Computed values

## YLuVAsO<sub>8</sub> [I-4m2]
PBE0 results
remark: doubtful: it includes the strain energy of another functional's geometry
formation energy referenced to the I-4m2 phases of Y<sub>2</sub>VAsO<sub>8</sub> and Lu<sub>2</sub>VAsO<sub>8</sub>: 5.086 meV per atom